First-principles data

1. MoReSe4 (P-6m2): LDA (remark: doubtful: it includes the strain energy of another functional's geometry) E_form -0.41 eV atom⁻¹
2. CdSc2O4 (Fd-3m): MACE-MPA-0+D3(BJ) (machine-learned potential) E_form -3.04 eV atom⁻¹